RPBE on rescaled r2SCAN geometries gives a suspended (0001)-oriented film, 0.71 nm in thickness, of tungsten carbide (P6̄m2) (5 atomic layers, W-terminated on both sides, ordered O adlayer of 6.8 atoms/nm² on the top surface) (remark: not checked against measurements) an adsorption energy per O atom (against ½ O2, negative if bound, without zero-point energy) of -4.24 eV.